{"formula": "Sn2Al2Ca2O9", "sg": "Pbcn, no. 60", "case": "Al-on-Sn antisite defect (AlSn), at the chemical potential limit most favorable to the defect", "xc": "r2SCAN with HSE06 band edges", "defect formation energy with EF halfway between the VBM and CBM [eV]": 1.15}
{"formula": "double perovskite MgLa2GeO6", "case": "Ge-on-Mg antisite defect (GeMg), at the chemical potential limit most favorable to the defect", "xc": "r2SCAN with HSE06 band edges", "defect formation energy with EF halfway between the VBM and CBM [eV]": 0.42}
{"formula": "InSeO4H", "sg": "P-1, no. 2", "case": "Mg dopant on an In site (MgIn), 2i, frac. coords. 0.31 0.69 0.49, growth conditions minimizing the defect's E_form", "xc": "r2SCAN with HSE06 band edges", "remark": "further charges may be stable", "defect formation energy with EF halfway between the VBM and CBM [eV]": 0.40}
{"formula": "LiRb5O2Te", "sg": "P4/mmm, no. 123", "case": "O-on-Te antisite defect (OTe), at the chemical potential limit most favorable to the defect", "xc": "r2SCAN+rVV10 with HSE06 band edges", "defect formation energy with EF halfway between the VBM and CBM [eV]": 1.04}